[PET-MAD-S 1.6 (machine-learned potential)] monoclinic Pb3Sn2HgTe6 (C2/m): G_VRH = 17.55 GPa, Hill-averaged Young's modulus = 45.80 GPa, Poisson's ratio (Voigt–Reuss–Hill average) = 0.305, aggregate compressional wave velocity VP = 2.867 km s⁻¹, aggregate shear-wave velocity VS = 1.518 km s⁻¹, elastic Debye temperature θD = 157.2 K
[DFT-PBEsol] Mn16SnGe (C2/m), +2.4% uniaxial strain along [010]: mean atomic volume = 11.2 Å³ per atom